Calculated properties

The band of the umbrella of SiH3 bonded to Si (one mode per cell) at the reacting site after the step Si2H6(g) → Si2H5* + H* (at the two atoms of one dimer (bare Si and bare Si)) on Si(001)-(2×1) surface terminated with hydrogen except at the reaction site (cell area 2.4 nm²) was studied in GGA-PBEsol (remark: not checked against measurements; the product may have lower forms), where its IIR per cell (E ⊥ surface) equals 6.1 km/mol. The band of the symmetric Si-Cl stretch of Cl bonded to Si (mixed with the motion of the slab's own bonds; skeletal bend at Si bonded to three Cl and O; one mode per cell) at the reacting site after the step O-H* + Si(nPr)Cl3 → O-SiCl3* + C3H8 on hydroxylated α-cristobalite SiO2(101) (single silanols, 4.9 OH/nm²) (cell area 1.6 nm²) was studied in r2SCAN+rVV10 (remark: not checked against measurements; the product may have lower forms; less sure, as it couples to atoms that were held), where its IIR per cell (E ⊥ surface) equals 29 km/mol.